## SnPt₂STe₃Se₂ (Cm, no. 8)
optB88-vdW results
remark: doubtful: it includes the strain energy of another functional's geometry
ΔE_mix vs. Cm SnPt₂SSe₅ and Cm SnPt₂STe₅: 22.02 meV atom⁻¹